Calculated properties

| Crystal | Symmetry | Case | Method | Result |
|---|---|---|---|---|
| Fe5Ga2Si | I4/mmm, no. 139 | -1.5% isotropic strain within the (001) plane | DFT (r2SCAN) | average DOS within approximately ±0.2 eV of the Fermi level 1.028 states/eV per atom; spin polarization near EF -45.72 %; maximum local spin moment 2.560 μ_B |
| Hf3Pd2Al3 | P-62m, no. 189 | ε = -3% along [1-100], all other strain components zero | hybrid DFT (HSE06) | average DOS within approximately ±0.2 eV of the Fermi level 0.417 states/eV per atom; strain energy per atom 10.51 meV atom⁻¹; longitudinal stress in uniaxial tension (+) or compression (−) -6.329 GPa |
| NiAs-type NbS | P6_3/mmc, no. 194 | uniaxial strain ∥ [1-100]: -1.5% | DFT (LDA) | average DOS within approximately ±0.2 eV of the Fermi level 0.681 states/eV per atom; average vF 5.091 10⁵ m/s |
| Al5N3As2 | I4/mmm, no. 139 | - | hybrid DFT (HSE06) | average DOS within approximately ±0.2 eV of the Fermi level 0.090 states/eV per atom |